Calculated properties

| Crystal | Space group | System | Theory | Remark | Result | measured |
|---|---|---|---|---|---|---|
| Cd4SeSTe2 | P2/m | - | MACE-MPA-0 (machine-learned potential) | - | shear modulus (Hill average) 19.24 GPa; Young's modulus (Hill average) 50.86 GPa; Poisson's ratio (Hill average) 0.322; longitudinal speed of sound in a polycrystal 3.325 km/s; transverse speed of sound in a polycrystal 1.703 km/s; elastic Debye temperature 192.9 K | - |
| 27R-SiC | R3m | +1.5% uniaxial strain along [1-100] | Tersoff (force field) | - | energy relative to the unstrained cell 3.233 meV/atom; uniaxial stress, positive in tension 6.662 GPa | - |
| Hf3ZrSe7Te | - | free-standing 2D crystal, under an in-plane biaxial strain of +4.8% | DFT-PBEsol | - | computed smallest direct gap 0.517 eV | - |
| BaSr2Ti3O9 | P-3m1 | - | rigid-ion Morse (force field) | without LO-TO splitting | highest zone-center phonon frequency 788 cm-1 | - |
| Cs2Zn3N2Se | P6/mmm | at 4.5 GPa | DFT-PBE | - | change in volume -14.56 % | - |
| Sr3ZrSn2O9 | Cmmm | -1% biaxial strain in the (010) plane | rigid-ion Morse (force field) | - | volume 13.6 Å³/atom | - |
| M'-dysprosium tantalate | - | uniaxially strained by -3% along [010], zero transverse strain | DFT-PBEsol | not the ground state | largest spin moment on one atom 4.844 μB; uniaxial stress, positive in tension -6.923 GPa | - |
| monoclinic Ga3AlO6 | Cm | +3.6% axial strain in the [100] direction | DFT-PBE | - | mean electron effective mass 0.27 m_e | - |
| orthorhombic V2SnGe | Pmmm | - | DFT-r2SCAN | - | density of states within about 0.2 eV of the Fermi level 0.768 states/eV per atom; mean Fermi velocity 3.774 10⁵ m/s | - |
| tetragonal Hf3Ti5N8 | P-4m2 | - | SevenNet-l3i5 (machine-learned potential) | - | elastic Debye temperature 585.4 K | - |
| Cd4Te3Se | P-43m | +3% biaxial strain in the (111) plane, other dimensions held | DFT (LDA) | - | energy relative to the unstrained cell 17.55 meV/atom; mean in-plane stress, positive in tension 2.925 GPa | - |
| In3V3N8 | Pm | - | DFT (LDA) | - | computed smallest direct gap 1.296 eV | - |
| Ta3VO10 | Pm | - | DFT-PBEsol | - | computed smallest direct gap 1.586 eV | - |
| rhombohedral Sc2InAlN4 | R-3m | (0001) in-plane biaxial strain of +2.4% | DFT-PBEsol | - | mean electron effective mass 0.54 m_e | - |
| monoclinic magnesium orthosilicate (Mg2SiO4) | C2/m | at 7.5 GPa | PBE+D3(BJ) | doubtful: it includes the strain energy of another functional's geometry | enthalpy relative to the Pnma structure 246.3 meV/atom | - |
| orthorhombic PZO (PbZrO3) | Pnma | - | DFT-r2SCAN | - | density 8.133 g/cm³; mean distance to the nearest neighbour 2.194 Å; lattice constant a 5.855 Å; lattice constant b 8.266 Å; lattice constant c 5.845 Å; shortest distance from Pb to another atom 2.540 Å | PbZrO3 (Pbam): density 8.3 g/cm³ |